First-principles data

crystal; symmetry; system; method; N(E) within ~0.2 eV of EF [states/eV per atom]
orthorhombic Ga2RhMg3; Immm; (010) surface, 8.8 Å film; BEEF-vdW; 0.445